AM05 predicts that Te incorporated on the Sb sublattice in Al6PAs4Sb (Pm, No. 6) (1 in 4) (remark: doubtful: it includes the strain energy of another functional's geometry) has a substitution energy of 0.08 eV.
WC gives Ca3Bi3As2PSeS2 (P1, No. 1) (remark: doubtful: it includes the strain energy of another functional's geometry) a mixing enthalpy with respect to Cm Ca3Bi3As2PS3 and Cm Ca3Bi3As2PSe3 of 2.507 meV atom⁻¹.
BLYP predicts that Cd incorporated on the Cu sublattice in CuInGe2O6 (R3, No. 146) (1 in 4) has an average DOS within approximately ±0.4 eV of the Fermi level of 0.094 states/eV per atom.
PBEsol gives a neutral O vacancy (4-fold site) in Sr2MgRhO6 (I4/m) (30-atom cell, from the pure elements) (remark: not the ground state) a formation energy E_f of 1.49 eV.
rSCAN gives KHgSe(001) surface (C2/m, No. 12) (14.5 Å film) (remark: doubtful: it includes the strain energy of another functional's geometry) a surface energy γ of 0.16 J/m^2.
r²SCAN gives the (100) surface of Sr2CuWO6 (I4/m) (5.4 Å film) a calculated energy band gap of 0.38 eV.
PBEsol predicts that Co incorporated on the Pd sublattice (next to 8 Mg, 1 Ni and 5 Pd) in Mg5Pd4Ni (P4/mmm, No. 123) (1 in 16) (remark: doubtful: it relaxed to a cell whose proportions differ from the given one's by over 8%) has a substitution energy of 2.01 eV.
r²SCAN gives I incorporated on the Te sublattice in La2AsTe (R3m, No. 160) (1 in 13) a unit cell dimension a of 4.377 angstrom, a c of 23.33 angstrom, an average distance from the dopant site to its 6 nearest neighbors of 3.419 angstrom and a ΔV_atom/V_atom of 0.109 %.
HSE06 predicts that vacancy-ordered double perovskite Rb2PdBr6 has a calculated energy band gap of 1.63 eV.
r²SCAN predicts that SrScCuTe3(110) surface (Cmcm, No. 63) (4.0 Å film) has an ionisation energy of 4.80 eV.
r²SCAN gives WPt5Cu4(101) surface (P4/mmm, No. 123) (10.9 Å film) an avg. NN distance rNN of 2.538 angstrom, a distance between the top and bottom atomic planes of the slab of 10.81 angstrom and a shortest interatomic distance d_min of 2.386 angstrom.
r²SCAN gives FeIr2Rh(110) surface (Pmm2, No. 25) (8.7 Å film) (remark: not the ground state) an average DOS within approximately ±0.2 eV of the Fermi level of 1.110 states/eV per atom, a near-EF spin polarization of -2.93 % and a highest spin magnetic moment among all atomic sites of 3.269 μ_B.
r²SCAN gives Ti3MoC3(001) surface (Cmcm, No. 63) (10.7 Å film) a work function of 4.18 eV.
HSE06 gives Si incorporated on the Sn sublattice in BaSrHgSn (F-43m, No. 216) (1 in 8) (remark: doubtful: it includes the strain energy of another functional's geometry) a substitution energy of 1.08 eV.
WC gives CdF2(110) surface (P42/mnm, No. 136) (18.1 Å film) an ionisation energy of 7.96 eV. As measured, CdF2 (Fm-3m) has an ionisation energy of 11.7 eV (photoemission threshold, UPS).
r²SCAN gives Sc substituting for Ti in TiAl3 (C2/m) (1 in 9) a substitution energy of 0.42 eV.
HSE06 gives Si incorporated on the As sublattice in Ga3Al3As2Sb4 (Pmm2, No. 25) (1 in 8) a calculated largest spacing between adjacent energy levels near the Fermi level of 0.756 eV and a calculated gap between the highest occupied and lowest unoccupied levels of 0.000 eV.
r²SCAN+D3(BJ) predicts that ScAgGa(10-10) surface (P-62m, No. 189) (12.8 Å film) (remark: doubtful) has an average DOS within approximately ±0.2 eV of the Fermi level of 0.559 states/eV per atom.
HSEsol predicts that Ni2As(111) surface (Fm-3m, No. 225) (9.3 Å film) has a work function of 4.96 eV.
PBEsol gives PtZn3 (Pmmn, No. 59) a lowest optical phonon frequency at Γ (imaginary shown as negative) of 71.76 1/cm.
MACE-MPA-0 (machine-learned potential) predicts that Ca2RuAlO6 (Fm-3m, No. 225) (remark: not the ground state) has a mean atomic volume of 11.2 A^3/atom.
HSE06 gives neutral H in an interstitial position in Mg3MnN3 (P-3, No. 147) (42-atom cell, from the pure elements) (remark: doubtful: it includes the strain energy of another functional's geometry) a formation energy E_f of 0.39 eV.
PET-OMat-S+D3(BJ) (machine-learned potential) gives BiSb3Se4Te2 (Cm) a B0 of 35 GPa.
HSE12 gives neutral O in an interstitial position in HfTi3C2N2 (R-3m, No. 166) (32-atom cell) an average DOS within approximately ±0.4 eV of the Fermi level of 0.221 states/eV per atom.